DFT results

Task: estimate the r²SCAN+rVV10 result for a surface Al atom (bonded to 6 Ru and 4 Al, and to 2 Co of the adsorbate; 0.1 Å below the adsorbate-free surface's top heavy atom) beside reacted dicobalt hexacarbonyl tert-butylacetylene (split into C10H9Co2O4 (on Al and Ru), 2 × CO (on Ru) and H (on Ru)) on RuAl(110) (clean surface) (surface concentration Γ = 1.00 nm⁻²) (remark: other products may be lower).
Answer: shortest bond length Al-Ru 2.50 Å, longest bond length Al-Ru 2.70 Å, shortest bond length Al-Al 2.85 Å, longest bond length Al-Al 3.00 Å, shortest bond length Al-Co (to the adsorbate) 2.46 Å and longest bond length Al-Co (to the adsorbate) 2.53 Å